Computed values

MgFe4Rh5 (space group P4/mmm) / hybrid DFT (HSE06) / mean density of states in a window of roughly ±0.2 eV centred on E$_{F}$ 0.213 states/eV per atom / electron spin polarization in an energy window around E$_{F}$ -27.64 % / largest local magnetic moment (spin contribution) 3.699 μB
TaNb4Se2S2 (space group C2/m) / rev-vdW-DF2 / mean density of states in a window of roughly ±0.2 eV centred on E$_{F}$ 0.524 states/eV per atom
Ag$_{2}$In (space group Cmcm, #63), (001) surface, 9.6-Å-thick slab / DFT (r2SCAN) / mean density of states in a window of roughly ±0.2 eV centred on E$_{F}$ 0.339 states/eV per atom
Pd$_{3}$AuSn, (001)-oriented film, film thickness ~9 Å, plane indexed on the ordered lattice, Sb replacing the outermost Sn atoms / mTASK / mean density of states in a window of roughly ±0.2 eV centred on E$_{F}$ 0.425 states/eV per atom